Calculated properties

Formula  System  Method  Remark  log10 of the first-order rate constant for reaction of the adsorbed species, in s⁻¹, at 250 °C
OH-terminated amorphous HfO<sub>2</sub> (6.7 OH nm⁻²)  reaction GeCl4 → GeCl3* + Cl*, cell footprint 1.19 nm², gas pressure set to 10 Pa  transition-state theory on ωB97M-V//r²SCAN+rVV10  r2SCAN+rVV10 missed its lab check on sticking probabilities; a higher saddle may lie on the way; a lower path may exist; one patch of a glass that a learned potential made; with estimated vibrations  7.4